First-principles data

- t-phase HfO₂ (space group P42/nmc) with 6.25 cation% Sn, 0% biaxial strain relative to the polar phase's (111) plane, lowest-energy orientation for this phase, one Hf₃₀Sn₂O₆₄ SQS cell: r2SCAN+rVV10 (remark: not checked against measurements; the tetragonal cell is distorted, and is tetragonal only on average) shortest lattice parameter of the pseudocubic cell 5.058 Å, intermediate pseudocubic lattice constant 5.065 Å, largest of the three pseudocubic cell lengths 5.210 Å
- tetragonal (P42/nmc) Hf0.5Zr0.5O2 with Ba on 3.12% of the cation sites and compensating vacancies on 1.56% of the O sites, clamped to the polar phase's (111) plane at +1% biaxial strain, in its own lowest orientation, one quasi-random Zr16Hf15BaO63 cell: r2SCAN (remark: not checked against measurements; the tetragonal cell is distorted, and is tetragonal only on average) shortest lattice parameter of the pseudocubic cell 5.144 Å, intermediate pseudocubic lattice constant 5.164 Å, largest of the three pseudocubic cell lengths 5.175 Å
- Ni-doped monoclinic HfO₂ (P21/c) with Ni on 9.38% of cation sites and charge-compensating vacancies on 4.69% of O sites, zero pressure, one Hf₂₉Ni₃O₆₁ SQS: LDA (remark: not checked against measurements) shortest lattice parameter of the pseudocubic cell 5.059 Å, intermediate pseudocubic lattice constant 5.094 Å, largest of the three pseudocubic cell lengths 5.229 Å
- (Al, V)-codoped t-ZrO₂ (P42/nmc) with dopants on 6.25% and 6.25% of cation sites, respectively, zero pressure, one Zr₂₈Al₂V₂O₆₄ SQS: r2SCAN (remark: not checked against measurements; the tetragonal cell is distorted, and is tetragonal only on average) shortest lattice parameter of the pseudocubic cell 5.075 Å, intermediate pseudocubic lattice constant 5.089 Å, largest of the three pseudocubic cell lengths 5.234 Å
- P42/nmc tetragonal ZrO₂, Ba on 6.25% of cation sites, compensating O vacancies on 3.12% of O sites, +2% biaxial strain relative to the polar phase's (111) plane, lowest-energy orientation for this phase, one Zr₃₀Ba₂O₆₂ SQS cell: r2SCAN+rVV10 (remark: not checked against measurements; the tetragonal cell is distorted, and is tetragonal only on average) shortest lattice parameter of the pseudocubic cell 5.161 Å, intermediate pseudocubic lattice constant 5.177 Å, largest of the three pseudocubic cell lengths 5.250 Å
- vacancy-compensated Sc-doped Pca2₁ Hf₀.₅Zr₀.₅O₂, Sc on 6.25% of cation sites and vacancies on 1.56% of O sites, 0% biaxial strain relative to the polar phase's (111) plane, lowest-energy orientation for this phase, one Hf₁₅Zr₁₅Sc₂O₆₃ SQS cell: PBEsol (remark: not checked against measurements) shortest lattice parameter of the pseudocubic cell 5.039 Å, intermediate pseudocubic lattice constant 5.067 Å, largest of the three pseudocubic cell lengths 5.230 Å
- nonpolar orthorhombic Pbcn polymorph of HfO₂ at an Sc cation fraction of 6.25% and a compensating O-vacancy site fraction of 1.56%, -3% biaxial strain relative to the polar phase's (001) plane, lowest-energy orientation for this phase, one Hf₃₀Sc₂O₆₃ SQS cell: r2SCAN+rVV10 (remark: not checked against measurements) shortest lattice parameter of the pseudocubic cell 4.868 Å, intermediate pseudocubic lattice constant 5.067 Å, largest of the three pseudocubic cell lengths 5.772 Å
- ZrO₂ in the centrosymmetric, antipolar orthorhombic Pbca structure, in-plane cell vectors of the polar phase's (111) plane scaled by -1% biaxial strain, own orientation of lowest energy: PBEsol (remark: not checked against measurements) shortest lattice parameter of the pseudocubic cell 5.012 Å, intermediate pseudocubic lattice constant 5.054 Å, largest of the three pseudocubic cell lengths 5.231 Å
- tetragonal (P42/nmc) HfO2 with Gd on 12.5% of the cation sites, Ge on 6.25% of the cation sites and compensating vacancies on 3.12% of the O sites, stress-free, one quasi-random Hf26Gd4Ge2O62 cell: HSE06 (remark: not checked against measurements; the tetragonal cell is distorted, and is tetragonal only on average) shortest lattice parameter of the pseudocubic cell 5.100 Å, intermediate pseudocubic lattice constant 5.139 Å, largest of the three pseudocubic cell lengths 5.143 Å
- monoclinic (P21/c) HfO₂ with Al on 3.12% and Gd on 3.12% of cation sites and compensating vacancies on 1.56% of O sites, zero pressure, one Hf₃₀AlGdO₆₃ SQS: PBEsol (remark: not checked against measurements) shortest lattice parameter of the pseudocubic cell 5.109 Å, intermediate pseudocubic lattice constant 5.174 Å, largest of the three pseudocubic cell lengths 5.262 Å
- tetragonal (P42/nmc) HfO₂ with uncompensated O vacancies on 3.12% of the O sites, Hf₃₂O₆₂ supercell in its lowest-energy orientation, clamped to the -2% biaxially strained (001) plane of the polar phase: r2SCAN (remark: not checked against measurements; the tetragonal cell is distorted, and is tetragonal only on average) shortest lattice parameter of the pseudocubic cell 4.927 Å, intermediate pseudocubic lattice constant 5.140 Å, largest of the three pseudocubic cell lengths 5.242 Å
- t-phase ZrO₂ (space group P42/nmc) with 12.5 cation% Ge, zero pressure, one Zr₂₈Ge₄O₆₄ SQS: r2SCAN (remark: not checked against measurements; the tetragonal cell is distorted, and is tetragonal only on average) shortest lattice parameter of the pseudocubic cell 5.048 Å, intermediate pseudocubic lattice constant 5.065 Å, largest of the three pseudocubic cell lengths 5.264 Å
- vacancy-compensated Al-doped Pca2₁ Hf₀.₅Zr₀.₅O₂, Al on 6.25% of cation sites and vacancies on 1.56% of O sites, +2% biaxial strain relative to the polar phase's (001) plane, lowest-energy orientation for this phase, one Hf₁₅Zr₁₅Al₂O₆₃ SQS cell: r2SCAN+rVV10 (remark: not checked against measurements) shortest lattice parameter of the pseudocubic cell 4.964 Å, intermediate pseudocubic lattice constant 5.119 Å, largest of the three pseudocubic cell lengths 5.345 Å
- Ba/Nb co-substituted HfO₂ (monoclinic, P21/c) with cation fractions of 3.12% and 6.25%, respectively, zero pressure, one Hf₂₉Nb₂BaO₆₄ SQS: r2SCAN (remark: not checked against measurements) shortest lattice parameter of the pseudocubic cell 5.133 Å, intermediate pseudocubic lattice constant 5.199 Å, largest of the three pseudocubic cell lengths 5.300 Å
- HfO₂ (Pbcn, SG 60) with titanium at 6.25% of cation sites, -2% biaxial strain relative to the polar phase's (001) plane, lowest-energy orientation for this phase, one Hf₃₀Ti₂O₆₄ SQS cell: LDA (remark: not checked against measurements) shortest lattice parameter of the pseudocubic cell 4.859 Å, intermediate pseudocubic lattice constant 5.067 Å, largest of the three pseudocubic cell lengths 5.652 Å
- tetragonal (P42/nmc) ZrO2 with Y on 6.25% of the cation sites and Nb on 6.25% of the cation sites, clamped to the polar phase's (001) plane at -2% biaxial strain, in its own lowest orientation, one quasi-random Zr28Y2Nb2O64 cell: r2SCAN+rVV10 (remark: not checked against measurements) shortest lattice parameter of the pseudocubic cell 4.968 Å, intermediate pseudocubic lattice constant 5.170 Å, largest of the three pseudocubic cell lengths 5.215 Å
- P21/c Hf₀.₂₅Zr₀.₇₅O₂ with 6.25% of the cations replaced by Ce, zero pressure, one Zr₂₃Hf₇Ce₂O₆₄ SQS: r2SCAN shortest lattice parameter of the pseudocubic cell 5.174 Å, intermediate pseudocubic lattice constant 5.233 Å, largest of the three pseudocubic cell lengths 5.351 Å
- Ce:ZrO₂ in the antipolar Pbca phase, 6.25 cation% Ce, -2% biaxial strain relative to the polar phase's (001) plane, lowest-energy orientation for this phase, one Zr₃₀Ce₂O₆₄ SQS cell: PBEsol (remark: not checked against measurements) shortest lattice parameter of the pseudocubic cell 4.976 Å, intermediate pseudocubic lattice constant 5.168 Å, largest of the three pseudocubic cell lengths 5.273 Å
- Dy-doped monoclinic HfO₂ (P21/c) with Dy on 12.5% of cation sites and charge-compensating vacancies on 3.12% of O sites, zero pressure, one Hf₂₈Dy₄O₆₂ SQS: PBEsol (remark: not checked against measurements) shortest lattice parameter of the pseudocubic cell 5.147 Å, intermediate pseudocubic lattice constant 5.198 Å, largest of the three pseudocubic cell lengths 5.302 Å
- monoclinic (P21/c) HfO2 with Fe on 12.5% of the cation sites and compensating vacancies on 3.12% of the O sites, stress-free, one quasi-random Hf28Fe4O62 cell: HSE06 (remark: not checked against measurements) shortest lattice parameter of the pseudocubic cell 5.116 Å, intermediate pseudocubic lattice constant 5.143 Å, largest of the three pseudocubic cell lengths 5.297 Å
- antipolar orthorhombic (Pbca) Hf0.5Zr0.5O2 with Ge on 6.25% of the cation sites and uncompensated vacancies on 3.12% of the O sites, stress-free, one quasi-random Hf15Zr15Ge2O62 cell: PBEsol (remark: not checked against measurements) shortest lattice parameter of the pseudocubic cell 4.996 Å, intermediate pseudocubic lattice constant 5.083 Å, largest of the three pseudocubic cell lengths 5.243 Å
- Si:Hf₀.₅Zr₀.₅O₂ in the antipolar Pbca phase, 12.5 cation% Si, zero pressure, one Hf₁₄Zr₁₄Si₄O₆₄ SQS: r2SCAN (remark: not checked against measurements) shortest lattice parameter of the pseudocubic cell 5.026 Å, intermediate pseudocubic lattice constant 5.068 Å, largest of the three pseudocubic cell lengths 5.215 Å
- P42/nmc tetragonal HfO₂, Y on 6.25% of cation sites, compensating O vacancies on 1.56% of O sites, +3% biaxial strain relative to the polar phase's (001) plane, lowest-energy orientation for this phase, one Hf₃₀Y₂O₆₃ SQS cell: PBEsol (remark: not checked against measurements; the tetragonal cell is distorted, and is tetragonal only on average) shortest lattice parameter of the pseudocubic cell 5.056 Å, intermediate pseudocubic lattice constant 5.184 Å, largest of the three pseudocubic cell lengths 5.398 Å
- monoclinic HfO₂ (P21/c), in-plane cell vectors of the polar phase's (101) plane scaled by -3% biaxial strain, own orientation of lowest energy: PBEsol (remark: not checked against measurements; the monoclinic phase is strongly distorted) shortest lattice parameter of the pseudocubic cell 4.867 Å, intermediate pseudocubic lattice constant 5.196 Å, largest of the three pseudocubic cell lengths 5.463 Å
- monoclinic (P21/c) ZrO2 with La on 6.25% of the cation sites and H on 3.12% of the anion sites, stress-free, one quasi-random Zr30La2O62H2 cell: HSE06 (remark: not checked against measurements) shortest lattice parameter of the pseudocubic cell 5.179 Å, intermediate pseudocubic lattice constant 5.228 Å, largest of the three pseudocubic cell lengths 5.342 Å
- Sc-doped monoclinic HfO₂ (P21/c) with Sc on 6.25% of cation sites and charge-compensating vacancies on 1.56% of O sites, zero pressure, one Hf₃₀Sc₂O₆₃ SQS: r2SCAN (remark: not checked against measurements) shortest lattice parameter of the pseudocubic cell 5.121 Å, intermediate pseudocubic lattice constant 5.175 Å, largest of the three pseudocubic cell lengths 5.292 Å
- Ba-doped antipolar orthorhombic Pbca ZrO₂ with 3.12% Ba on the cation sites and 1.56% charge-compensating O vacancies on the O sites, -1% biaxial strain relative to the polar phase's (111) plane, lowest-energy orientation for this phase, one Zr₃₁BaO₆₃ SQS cell: PBEsol (remark: not checked against measurements) shortest lattice parameter of the pseudocubic cell 5.019 Å, intermediate pseudocubic lattice constant 5.089 Å, largest of the three pseudocubic cell lengths 5.251 Å
- (La, Ta)-codoped t-ZrO₂ (P42/nmc) with dopants on 6.25% and 6.25% of cation sites, respectively, +2% biaxial strain relative to the polar phase's (001) plane, lowest-energy orientation for this phase, one Zr₂₈La₂Ta₂O₆₄ SQS cell: LDA (remark: not checked against measurements; the tetragonal cell is distorted, and is tetragonal only on average) shortest lattice parameter of the pseudocubic cell 5.015 Å, intermediate pseudocubic lattice constant 5.153 Å, largest of the three pseudocubic cell lengths 5.335 Å
- (Lu, Nb)-codoped t-HfO₂ (P42/nmc) with dopants on 6.25% and 6.25% of cation sites, respectively, zero pressure, one Hf₂₈Lu₂Nb₂O₆₄ SQS: HSE06 (remark: not checked against measurements; the tetragonal cell is distorted, and is tetragonal only on average) shortest lattice parameter of the pseudocubic cell 5.075 Å, intermediate pseudocubic lattice constant 5.086 Å, largest of the three pseudocubic cell lengths 5.197 Å
- P42/nmc tetragonal Hf₀.₅Zr₀.₅O₂, Tm on 18.8% of cation sites, compensating O vacancies on 4.69% of O sites, zero pressure, one Hf₁₃Zr₁₃Tm₆O₆₁ SQS: PBEsol (remark: not checked against measurements; nearer to cubic than to tetragonal) shortest lattice parameter of the pseudocubic cell 5.106 Å, intermediate pseudocubic lattice constant 5.110 Å, largest of the three pseudocubic cell lengths 5.111 Å
- antipolar orthorhombic (Pbca) Hf0.5Zr0.5O2 with Gd on 6.25% of the cation sites and compensating vacancies on 1.56% of the O sites, clamped to the polar phase's (111) plane at -2% biaxial strain, in its own lowest orientation, one quasi-random Hf15Zr15Gd2O63 cell: r2SCAN (remark: not checked against measurements) shortest lattice parameter of the pseudocubic cell 5.011 Å, intermediate pseudocubic lattice constant 5.076 Å, largest of the three pseudocubic cell lengths 5.232 Å
- Mg-doped monoclinic HfO₂ (P21/c) with Mg on 6.25% of cation sites and charge-compensating vacancies on 3.12% of O sites, 0% biaxial strain relative to the polar phase's (111) plane, lowest-energy orientation for this phase, one Hf₃₀Mg₂O₆₂ SQS cell: r2SCAN+rVV10 (remark: not checked against measurements; the monoclinic phase is strongly distorted) shortest lattice parameter of the pseudocubic cell 5.050 Å, intermediate pseudocubic lattice constant 5.141 Å, largest of the three pseudocubic cell lengths 5.337 Å